Simulation summary

Crystal & Case & Theory & Remark & Result \\
\hline
isolated neutral Li–Al atom pair & lowest electronic state found, spin-unrestricted & scalar-relativistic r2SCAN & - & net number of unpaired spins (0.25 Å apart) 2; net number of unpaired spins (0.3 Å apart) 2; net number of unpaired spins (0.35 Å apart) 2; net number of unpaired spins (0.4 Å apart) 2; net number of unpaired spins (0.45 Å apart) 2; net number of unpaired spins (0.5 Å apart) 2 \\
reaction of Co(tmeda)Cl$_{2}$* with AlI$_{3}$* to form Co(tmeda)Cl* and AlClI$_{3}$* on Al/Co-terminated CoAl(110) & tmeda: tetramethylethylenediamine & harmonic transition-state theory on optB88-vdW//rev-vdW-DF2 & the same calculation in rev-vdW-DF2 missed its lab check on barriers; only an estimate, as no saddle converged; further bonds break past the saddle & log10 of the backward rate constant in s⁻¹ (300 °C, per site at unit coverages) 11.5 \\